Compound & Space group & Functional & abs(C$_{Q}$) for In [MHz] & Highest ν$_{NQR}$(In) [MHz] \\
\hline
Zr2Au6In & C2/m & r²SCAN & 29.4 & 4.71 \\